Calculated properties

## ReMoS<sub>3</sub>Se [#6], freestanding sheet, 1 monolayer
rVV10 results
formation energy: -0.49 eV/atom

## Bi<sub>4</sub>SeS<sub>3</sub>I<sub>4</sub> [#6]
PBEsol results
formation energy: -0.54 eV/atom

## TiNbB2 [Amm2]
LDA results
remark: doubtful: it includes the strain energy of another functional's geometry
formation energy: -0.90 eV/atom

## AuSbS<sub>2</sub> [#99]
RPBE+D3 results
remark: doubtful: it includes the strain energy of another functional's geometry
formation energy: -0.01 eV/atom

## MgZnSn4O10 [Amm2]
r2SCAN results
formation energy: -1.94 eV/atom

## YBi3Cl12 [Im-3m]
r2SCAN results
formation energy: -1.41 eV/atom

## AlGa<sub>5</sub>Sb<sub>5</sub>P [#8]
PET-MAD-S 1.6 (machine-learned potential) results
formation energy: -0.25 eV/atom

## WNbS<sub>3</sub>Te [#25]
vdW-DF-cx results
formation energy: -0.93 eV/atom

## Ca3Ag3AsP2 [P-62m]
PET-MAD-S 1.6 (machine-learned potential) results
formation energy: -0.88 eV/atom

## chalcopyrite SnMgAs<sub>2</sub>
PBE+D3 results
remark: doubtful: it includes the strain energy of another functional's geometry
formation energy: -0.34 eV/atom

## Ti<sub>2</sub>Ag<sub>4</sub>KCs<sub>3</sub>Te<sub>8</sub> [#38]
PBEsol results
formation energy: -0.70 eV/atom

## Zn3SSeTe [P3m1]
PBEsol results
formation energy: -0.58 eV/atom